First-principles data

We ran ωB97M-V//ωB97X-D3(BJ) on the reaction Si2HCl5(g) + e⁻ → SiHCl2SiCl2(g) + Cl⁻(g) (parent molecule: pentachlorodisilane) (remark: not checked against measurements) and found that its thermochemical threshold at 0 K is 1.05 eV.
We ran ωB97M-V//ωB97X-D3(BJ) on the gas-phase dissociative ionization e⁻ + GeCl(NMe2) → GeCl + NMe2⁺ + 2 e⁻ (remark: not checked against measurements; a ground state's spin is unsure; the ion is taken intact, though it has a lower isomer) and found that its thermochemical threshold at 0 K is 12.10 eV.
When the gas-phase dissociative ionization e⁻ + nPrNH2 → C2H5⁺ + CH2NH2 + 2 e⁻ (parent molecule: propylamine) is calculated with ωB97M-V//ωB97X-D3(BJ), the thermochemical threshold at 0 K is 11.39 eV.
When the gas-phase dissociative ionization e⁻ + Me2S2 → CH3SSCH2⁺ (rearranged) + H + 2 e⁻ (parent molecule: dimethyl disulfide) is calculated with PBE0-D3(BJ)//ωB97X-D3(BJ) (remark: not checked against measurements), the thermochemical threshold at 0 K is 10.70 eV.
When the gas-phase dissociative ionization e⁻ + Cu(NMe2)2 → Cu(NMe2) + NMe2⁺ + 2 e⁻ is calculated with r2SCAN-D4//ωB97X-D3(BJ) (remark: not checked against measurements; a ground state's spin is unsure; the ion is taken intact, though it has a lower isomer), the thermochemical threshold at 0 K is 11.62 eV.
We ran r2SCAN-D4//ωB97X-D3(BJ) on dissociative electron capture by gaseous SnCl4(NH3) to form the SnCl4⁻ anion and neutral NH3 (remark: not checked against measurements) and found that its thermochemical threshold at 0 K is -1.93 eV.
We ran PBE0-D3(BJ)//ωB97X-D3(BJ) on the gas-phase dissociative electron attachment e⁻ + SiF3(acac) → SiF2(acac) + F⁻ (acac: acetylacetonato) (remark: not checked against measurements) and found that its thermochemical threshold at 0 K is 1.65 eV.
We ran PBE0-D3(BJ)//ωB97X-D3(BJ) on the gas-phase dissociative ionization e⁻ + C6F12O → CF3CFC(O)CF2CF3 + CF3⁺ + 2 e⁻ (parent molecule: perfluoro(2-methyl-3-pentanone)) and found that its thermochemical threshold at 0 K is 12.14 eV.